Simulation summary

r2SCAN+rVV10 gives hexagonal Cs12O3Cl5 in P-62m an intraband plasma frequency of 0.61 eV, a Fermi velocity v_F (rms) of 2.07 ×10⁵ m/s, a ρλ of 423 ×10⁻¹⁶ Ω m², a lowest plasma frequency ω_p of 0.58 eV, a plasma frequency along the direction where it is highest of 0.67 eV and a ρλ along the most favorable axis of 253 ×10⁻¹⁶ Ω m².